According to r²SCAN, MgNiRh (Imma) has a G-modulus of 72.8 GPa, a Young's modulus E of 189 GPa, a lateral contraction ratio ν of 0.30, a density of 7.23 g cm⁻³, a modulus of hydrostatic compression of 154 GPa and a universal anisotropy index A^U of 0.28.